Calculated properties

Compound, Case, Functional, Remark, Result
"SiO₂(101) (α-cristobalite, 4.9 single silanols/nm²)", "reaction Y-O-H* + ZnEt2 → Y-O-ZnEt* + C2H6 (next cycle's ligand exchange; following O-H* + YCp3 → O-Y(C5H5)2* + CpH and then O-Y(C5H5)2* + H2O → O-Y(C5H5)(OH)* + CpH and then O-Y(C5H5)(OH)* + H2O → O-Y(OH)2* + CpH; the grafted Y is bonded to three O and one OH of the surface), A_cell = 1.63 nm²", r2SCAN+rVV10, "a surface group had already gained or lost an atom, unlike in the equation; the reference surface relaxed to a lower form; the starting fragment isn't quite the equation's", ZPE correction to the activation energy relative to the adsorbed state -0.12 eV; zero-point correction to E_TS − E(separated reactants) -0.07 eV; ZPE contribution to the adsorption energy of the intact reactant 0.05 eV; ZPE correction to the reaction energy from separated reactants to separated products 0.07 eV
clean monoclinic HfO₂(1̄11) substrate after NbCl₅ adsorption, "coverage 0.76 per nm², reacted: split into NbCl4 (on Hf and O) and Cl (on Hf), 1 Nb-Cl bond opened", r2SCAN+rVV10, not checked against measurements; other products may be lower, reactive adsorption energy E_ads vs. gas-phase adsorbate (more negative = stronger binding) -3.68 eV